First-principles data

Calculations on Sc2Se3 (scandium sesquiselenide) [#166] with LDA yield an elastic tensor component C13 of 13.73 GPa, an elastic tensor component C33 of 50.25 GPa, an elastic tensor component C44 of 11.52 GPa and a νH of 0.251.
With GGA-PBEsol, we obtain for PdRu [P4/mmm] an elastic tensor component C13 of 211.7 GPa, an elastic tensor component C33 of 373.5 GPa, an elastic tensor component C44 of 169.2 GPa, a νH of 0.297, a longitudinal wave speed cL in a polycrystal of 5.974 km/s and an isotropic aggregate VS of 3.209 km/s.
Calculations on WMoS2Se2 [#187] with r2SCAN+D3(BJ)-ATM yield an elastic tensor component C13 of 9.30 GPa, an elastic tensor component C33 of 43.44 GPa and an elastic tensor component C44 of 14.04 GPa.
Calculations on Cd3BeSe3Te [#156] with GGA-PBEsol yield an elastic tensor component C13 of 37.11 GPa, an elastic tensor component C33 of 104.4 GPa, an elastic tensor component C44 of 14.85 GPa, a νH of 0.348, a longitudinal wave speed cL in a polycrystal of 3.734 km/s and an isotropic aggregate VS of 1.804 km/s.